Q: What does CCSD(T)//ωB97X-D3(BJ) give for the gas-phase dissociative electron attachment e⁻ + GeMe4 → GeMe3⁻ + CH3 (remark: not checked against measurements)?
A: The thermodynamic threshold energy at 0 K is 2.22 eV.

Task: estimate the r²SCAN-D4//ωB97X-D3(BJ) result for the gas-phase dissociative ionization e⁻ + WO2(OiPr)2 → WO2(OiPr) + OiPr⁺ (rearranged) + 2 e⁻ (remark: not checked against measurements).
Answer: thermodynamic threshold energy at 0 K 10.40 eV

Task: estimate the ωB97M-V//ωB97X-D3(BJ) result for the polar dissociation of an isolated GaF$_3$(C$_2$H$_4$) molecule to GaF$_3$⁻ and C$_2$H$_4$⁺ by electron impact (remark: not checked against measurements).
Answer: thermodynamic threshold energy at 0 K 9.10 eV

Q: What does ωB97M-V//ωB97X-D3(BJ) give for the gas-phase ion-pair formation e⁻ + SiH2(OSiMe3) → SiH(OSiMe3)⁺ + H⁻ + e⁻ (remark: not checked against measurements)?
A: The thermodynamic threshold energy at 0 K is 9.49 eV.

Q: What does CCSD(T)//ωB97X-D3(BJ) give for the gas-phase ion-pair formation e⁻ + C3F6 → CF3CFCF⁺ (rearranged) + F⁻ + e⁻ (parent molecule: hexafluoropropene) (remark: not checked against measurements)?
A: The thermodynamic threshold energy at 0 K is 9.62 eV.

Q: What does PBE0-D3(BJ)//ωB97X-D3(BJ) give for the electron-attachment-induced cleavage of vapor-phase TaCl$_5$(AsH$_3$) into neutral TaCl$_4$(AsH$_3$) and the atomic chlorine anion (remark: not checked against measurements)?
A: The thermodynamic threshold energy at 0 K is 0.15 eV.

Q: What does ωB97M-V//ωB97X-D3(BJ) give for the gas-phase dissociative ionization e⁻ + BMe2(NH3) → BMe2 + NH3⁺ + 2 e⁻ (remark: not checked against measurements)?
A: The thermodynamic threshold energy at 0 K is 10.90 eV.

Task: estimate the B2GP-PLYP-D3(BJ)//ωB97X-D3(BJ) result for the gas-phase dissociative electron attachment e⁻ + ZnCl(OH) → Zn(OH)⁻ + Cl (remark: not checked against measurements).
Answer: thermodynamic threshold energy at 0 K 2.90 eV

Q: What does CCSD(T)//ωB97X-D3(BJ) give for the gas-phase dissociative electron attachment e⁻ + ZnEt(OMe) → Zn(OMe)⁻ + C2H5 (remark: not checked against measurements)?
A: The thermodynamic threshold energy at 0 K is 1.39 eV.

Q: What does ωB97M-V//ωB97X-D3(BJ) give for formation of a rearranged SiCl$_3$OSiCl$_2$⁺ ion via e⁻ + (SiCl$_3$)$_2$O → SiCl$_3$OSiCl$_2$⁺ + Cl + 2e⁻ in the gas phase (parent molecule: hexachlorodisiloxane) (remark: not checked against measurements)?
A: The thermodynamic threshold energy at 0 K is 11.92 eV.

Q: What does PBE0-D3(BJ)//ωB97X-D3(BJ) give for electron-impact ion-pair formation from gas-phase Ni(C$_2$H$_4$) giving C$_2$H$_4$⁺ + Ni⁻ (remark: not checked against measurements)?
A: The thermodynamic threshold energy at 0 K is 10.24 eV.

Q: What does PBE0-D3(BJ)//ωB97X-D3(BJ) give for the gas-phase dissociative electron attachment e⁻ + IrCp(SMe2) → Ir(SMe2)⁻ + Cp (remark: not checked against measurements; a ground state's spin is unsure)?
A: The thermodynamic threshold energy at 0 K is 3.05 eV.

Task: estimate the CCSD(T)//ωB97X-D3(BJ) result for the gas-phase dissociative ionization e⁻ + TaH2 → TaH⁺ + H + 2 e⁻ (remark: not checked against measurements; a ground state's spin is unsure).
Answer: thermodynamic threshold energy at 0 K 10.01 eV

Task: estimate the PBE0-D3(BJ)//ωB97X-D3(BJ) result for the gas-phase dissociative electron attachment e⁻ + SeCl(NHMe) → Se(NHMe)⁻ + Cl (remark: not checked against measurements).
Answer: thermodynamic threshold energy at 0 K 1.33 eV

Q: What does CCSD(T)//ωB97X-D3(BJ) give for the gas-phase ion-pair formation e⁻ + MoCl2(NCMe) → MoCl2⁻ + MeCN⁺ + e⁻ (NCMe: acetonitrile) (remark: not checked against measurements; some of this molecule's thresholds have a large triples correction)?
A: The thermodynamic threshold energy at 0 K is 11.42 eV.

Task: estimate the r²SCAN-D4//ωB97X-D3(BJ) result for the gas-phase dissociative ionization e⁻ + Mo(O)Me → MoMe + O⁺ + 2 e⁻ (remark: not checked against measurements).
Answer: thermodynamic threshold energy at 0 K 19.78 eV